H_i in low-density a-InGaZnO₄ (ρ = 5.53 g/cm³), charge state +1, H forms a hydroxyl on an O with two In neighbours (2.10, 2.10 Å), nearest other O 1.65 Å from H by r²SCAN (remark: a learned potential made the glass; this method's wavenumbers just missed their lab check) -> harmonic O-H stretch wavenumber 3142 cm-1, O-H bond length 0.990 Å, Bader charge of H 0.62 e
hydroxylated α-quartz SiO₂(0001) (9.7 geminal OH/nm²), surface Si atom (bonded to 3 O, and to O of the adsorbate; 1.0 Å below the adsorbate-free surface's top heavy atom) beside reacted atomic O (turned into HO2 (with OH from the slab, on Si)), adsorbed at an areal density of 0.70/nm² by HSE06 ΔSCF on r2SCAN+rVV10 geometries (remark: its lab check passed, but had no case like this; other products may be lower) -> core-level Si 2p3/2 binding energy (from the vacuum level of the adsorbate-free surface, calibrated to one measured line) 108.69 eV, core-level Si 2p3/2 binding-energy shift (relative to the substrate's own line) -0.04 eV